Simulation summary

When LiCo(CO3)2 (P-31c) (no spin) is calculated with r2SCAN meta-GGA, the density is 3.55 g/cm3 and the cohesive energy per atom is 5.41 eV per atom.
We ran r2SCAN meta-GGA on VCo2Pt2 (I4/mmm) and found that its density is 14.14 g/cm3, its cohesive energy per atom is 5.39 eV per atom and its total density of states (TDOS) at EF is 0.768 per eV per atom.
When BiOsSe (P21/c) is calculated with r2SCAN meta-GGA, the density is 12.37 g/cm3, the decomposition energy (negative if stable) is 205 meV/atom and the cohesive energy per atom is 4.34 eV per atom. Measurements on BiOsSe (P21/c) find a density of 12.54 g/cm³ (arsenopyrite type, 298 K, X-ray density).
When Heusler YbAu2In is calculated with DFT (PBE), the density is 13.05 g/cm3, the decomposition energy (negative if stable) is -2 meV/atom, the cohesive energy per atom is 3.16 eV per atom and the total density of states (TDOS) at EF is 0.73 per eV per atom.
When La2PbBr (R-3m) is calculated with DFT (PBE), the density is 7.00 g/cm3, the decomposition energy (negative if stable) is 89 meV/atom, the cohesive energy per atom is 4.21 eV per atom and the total density of states (TDOS) at EF is 0.56 per eV per atom.
When LiMg3Au2 (P4mm) is calculated with r2SCAN meta-GGA, the density is 7.39 g/cm3, the decomposition energy (negative if stable) is 67 meV/atom, the cohesive energy per atom is 2.72 eV per atom and the total density of states (TDOS) at EF is 0.28 per eV per atom.
We ran DFT (PBE) on Ti3BeBO (Cmcm) and found that its density is 4.52 g/cm3, its decomposition energy (negative if stable) is 31 meV/atom, its cohesive energy per atom is 6.02 eV per atom and its total density of states (TDOS) at EF is 0.30 per eV per atom.
We ran DFT (PBE) on BaRu2Sb2 (I4/mmm) and found that its density is 7.81 g/cm3, its decomposition energy (negative if stable) is 52 meV/atom, its cohesive energy per atom is 4.58 eV per atom and its total density of states (TDOS) at EF is 0.36 per eV per atom.
When Rh3Ga (P63/mmc) is calculated with DFT (PBE), the density is 11.10 g/cm3, the decomposition energy (negative if stable) is 47 meV/atom, the cohesive energy per atom is 5.24 eV per atom and the total density of states (TDOS) at EF is 0.78 per eV per atom.
We ran DFT (PBE) on YbPtIn2 (Cmcm) and found that its density is 10.81 g/cm3, its decomposition energy (negative if stable) is -15 meV/atom, its cohesive energy per atom is 3.66 eV per atom and its total density of states (TDOS) at EF is 0.80 per eV per atom.
We ran r2SCAN meta-GGA on NiZr4S8 (P21/m) and found that its density is 4.12 g/cm3, its decomposition energy (negative if stable) is -4 meV/atom and its cohesive energy per atom is 5.60 eV per atom.
We ran r2SCAN meta-GGA on CsBa2InPa2O9 (Amm2) and found that its density is 7.49 g/cm3, its decomposition energy (negative if stable) is 18 meV/atom and its cohesive energy per atom is 6.21 eV per atom.